Calculated properties

According to PET-MAD-S 1.6 (machine-learned potential), Ca4Ir2Rh2AlGa (C2) has a compression modulus of 86 GPa.
According to MACE-MPA-0 (machine-learned potential), tetragonal Mn2FeCo (I4/mmm, tetragonal) has a compression modulus of 103 GPa.
According to PET-MAD-S 1.6+D3(BJ) (machine-learned potential), monoclinic In2AlGaSSe3 (Pm, monoclinic) has a compression modulus of 29 GPa.
According to DFT-PBEsol, hexagonal Zr2CoGa3 (P63/mmc, hexagonal) has a compression modulus of 144 GPa.
According to MACE-MPA-0 (machine-learned potential), orthorhombic Cd3ZnO4 (Cmmm, orthorhombic) has a compression modulus of 112 GPa.
According to DFT-PBEsol, monoclinic Ba3Hg2P4 (C2/m, monoclinic) has a compression modulus of 51 GPa.
At the SevenNet-0 (machine-learned potential) level, orthorhombic Hf3Ir3Co3AlIn2 (Imm2, orthorhombic) shows a compression modulus of 180 GPa.
At the DFT-PBEsol level, monoclinic CaLa3Pt2Si2 (Pm, monoclinic) shows a compression modulus of 74 GPa.
According to DFT-PBEsol, Na4Se3S (P3m1) has a compression modulus of 26 GPa.
At the EAM (force field) level, monoclinic Co2NiPd5 (P2/m, monoclinic) shows a compression modulus of 188 GPa.
According to PET-OMat-S (machine-learned potential), orthorhombic Ir4Co2Ru3 (Immm, orthorhombic) has a compression modulus of 270 GPa.
According to DFT-PBEsol, tetragonal Zr2Ni2Au (P4/mbm, tetragonal) has a compression modulus of 167 GPa.
According to MACE-MPA-0 (machine-learned potential), Cr2Co5Ir (I4/mmm) has a compression modulus of 208 GPa.
According to EAM (force field), rhombohedral Ta7Ni6 (R-3m, rhombohedral) has a compression modulus of 149 GPa.
According to MACE-MPA-0 (machine-learned potential), TiRu4Ge3 (I4/mmm) has a compression modulus of 266 GPa.
At the MACE-MPA-0 (machine-learned potential) level, tetragonal Nb2CrRu (P4/mmm, tetragonal) shows a compression modulus of 247 GPa.